Within DFT (PBE), cubic perovskite HfPbO3 is found to have a lowest optical phonon at the zone centre (negative if imaginary) of -103.8 cm⁻¹, a mean electronic relative permittivity of 6.564, a long-wavelength refractive index (mean over directions) of 2.562 and a birefringence (extraordinary less ordinary index) of 0.000.

Within optB88-vdW, tetragonal PtS (+2% equibiaxial strain in (001), other strain components zero) is found to have a lowest optical phonon at the zone centre (negative if imaginary) of 100.4 cm⁻¹.

half-Heusler YNiBi [F-43m] (+1.5% biaxial strain in the (001) plane) was studied in DFT (PBEsol), where its lowest optical phonon at the zone centre (negative if imaginary) equals 142.2 cm⁻¹.

Within Tersoff (force field), Ge5Si [P-3m1] is found to have a lowest optical phonon at the zone centre (negative if imaginary) of 53.85 cm⁻¹.